Task: estimate the HSE06 (relaxed in HSE06) result for Cl on O's site in amorphous InGaZnO4 of low density (5.24 g/cm³) (at an O site originally bonded to Ga at 1.82 Å, In at 2.15 Å, In at 2.19 Å, Fermi level at the conduction band minimum, against ½Cl2 and ½O2) (remark: a learned potential made the glass; not checked against measurements; one site in one model; includes a lasting rearrangement of the glass).
Answer: formation energy at charge -1 2.30 eV

Q: What does optB88-vdW//rev-vdW-DF2 give for RuO on the (0001) surface of ruthenium precovered with 7.9 oxygen atoms per nm² (surface cell area 1.02 nm²) (remark: the same calculation in rev-vdW-DF2 missed its lab check on clean surfaces)?
A: The formation energy E_f with respect to solid ruthenium and gaseous H2O and H2 is 2.41 eV and the ΔΔE_ads vs. clean surface (positive = weaker binding) is 1.33 eV.

Task: estimate the RPBE//rev-vdW-DF2 result for HCOO on the (110) surface of molybdenum precovered with 10.7 oxygen atoms per nm² (surface cell area 1.12 nm²) (remark: the same calculation in rev-vdW-DF2 missed its lab check on clean surfaces; the layer has a lower arrangement that the search missed).
Answer: energy of formation from H2O(g), CH4(g) and H2(g) 1.31 eV and ΔΔE_ads vs. clean surface (positive = weaker binding) 0.33 eV

Q: What does optB88-vdW//rev-vdW-DF2 give for IrCp(CO) adsorbed on Ir(111) (remark: the same calculation in rev-vdW-DF2 missed its lab check)?
A: The formation energy ΔEf with respect to solid iridium and gaseous CH4, H2O and H2 is 5.77 eV.

Q: What does rev-vdW-DF2 give for CHC on the (111) surface of rhodium precovered with 4.0 nitrogen atoms per nm² (surface cell area 1.01 nm²) (remark: this method missed its lab check on clean surfaces)?
A: The E_f (vs. CH4(g), H2(g)) is 2.87 eV and the ΔΔE_ads vs. clean surface (positive = weaker binding) is 0.43 eV.

Task: estimate the rev-vdW-DF2 result for SiHCl(ads) on TaSi2(10-12) with Si termination (remark: this method missed its lab check).
Answer: energy of formation from SiH4(g), HCl(g) and H2(g) -1.67 eV

Task: estimate the r²SCAN result for N_O in amorphous In-Ga-Zn-O (In:Ga:Zn = 1:4:1) (oxygen position formerly bound to gallium at 1.85, 1.90 and 2.13 Å and zinc at 2.20 Å, Fermi level at the bottom of the conduction band, relative to half a molecule each of N2 and O2) (remark: a learned potential made the glass; not checked against measurements, and a related check on crystals missed; one site in one model).
Answer: formation energy at charge -1 3.86 eV

Q: What does optB88-vdW//rev-vdW-DF2 give for PH2 on Si-terminated tetragonal MoSi2(112) (remark: the same calculation in rev-vdW-DF2 missed its lab check)?
A: The E_f (vs. PH3(g), H2(g)) is -0.94 eV.

Task: estimate the r²SCAN result for O at an interstitial site in amorphous In-Ga-Zn oxide (In:Ga:Zn = 1:1:2 at. ratio) (at a site where it rests at charge 0 as a peroxide ion, with O bonded to Ga at 1.90 Å, In at 2.47 Å, and O bonded to Ga at 1.89 Å, Zn at 2.03 Å, Fermi level at the conduction band minimum, against ½O2) (remark: a learned potential made the glass; not checked against measurements, and a related check on crystals missed; a single hole may be bound too weakly; one site in one model; a lower form of another sort isn't counted).
Answer: formation energy at charge -1 0.74 eV

Task: estimate the HISS result for interstitial H near the interface of Hf0.5Zr0.5O2/SiO2 on Si(001) (0.3 Å into the amorphous SiO2 from interface 4, the lower (001) face of Si against SiO2, bonded to 1 O at charge +1, bonded to 1 Si at charge -1, Fermi level at the VBM of Si, against H2 molecules) (remark: one site in one model; not checked against measurements).
Answer: formation energy of the defect with charge q = +1 0.16 eV and formation energy of the defect with charge q = 0 1.75 eV

Task: estimate the optB88-vdW//rev-vdW-DF2 result for Al(CH3)2Cl2 on Al/Ni-terminated NiAl(110) (remark: the same calculation in rev-vdW-DF2 missed its lab check).
Answer: formation energy ΔEf with respect to solid aluminum and gaseous CH4, HCl and H2 -2.42 eV

Task: estimate the r²SCAN+rVV10//rev-vdW-DF2 result for CHOH adsorbed on (10-11)-oriented ε-TaN terminated by nitrogen atoms (remark: the same calculation in rev-vdW-DF2 missed its lab check; some starts fell apart, so it may be short-lived).
Answer: energy of formation from CH4(g), H2O(g) and H2(g) 0.44 eV

Task: estimate the DD-PBE0 result for an interstitial H2 molecule in amorphous In-Ga-Zn oxide (In:Ga:Zn = 1:1:4) (mean over sites beside voids, Fermi level at the conduction band minimum, against H2 gas) (remark: a learned potential made the glass; not checked against measurements).
Answer: ΔEf of undissociated H2 in the 0 charge state 0.21 eV